compound, symmetry, theory, remark, ΔE_mix vs. I-42d LiAlS₂ and I-42d LiAlSe₂ [meV per atom]
Li₂Al₂SeS₃, #5, revTPSS, doubtful: it includes the strain energy of another functional's geometry, 3.532